{"formula": "4H-SiC", "sg": "P6₃mc, no. 186", "case": "vacancy–titanium complex (VC–TiSi), 4H, charge state -1, S = 1/2, hexagonal C and quasi-cubic Si sites, approximately Cs symmetry", "xc": "HSE06", "net spin on all the C atoms [electrons]": 0.25, "net spin on all the Si atoms [electrons]": 0.43, "net spin on all the Ti atoms [electrons]": 0.33}
{"formula": "Si", "case": "carbon–tin complex (Cᵢ–Sn_Si), charge state +1, total spin 1/2, point group approx. Cs", "xc": "PBEsol on HSE06 geometries", "remark": "sensitive to the k-mesh", "net spin on all the C atoms [electrons]": 0.18, "net spin on all the Si atoms [electrons]": 0.81, "net spin on all the Sn atoms [electrons]": 0.00}